Computed values

formula & symmetry & theory & magnetic moment [μB per atom] \\
\hline
La2Co3NiAs4 & P-4m2 & DFT-r2SCAN & 0.00 \\
Ni2HfSnO6 & R3 & r2SCAN+U & 0.00 \\
USe2Br & Cmcm & r2SCAN+rVV10 & 0.00 \\
Mn2FeSnN & P4/mmm & DFT-r2SCAN & 0.53 \\
Sr6MgSi2 & Immm & DFT-r2SCAN & 0.03 \\
EuAmV2O8 & I-4m2 & DFT-r2SCAN & 1.00 \\
Ca2NbMoO6 & C2/m & r2SCAN+U & 0.00 \\
Ti4VRu5 & P4/mmm & DFT-r2SCAN & 0.00 \\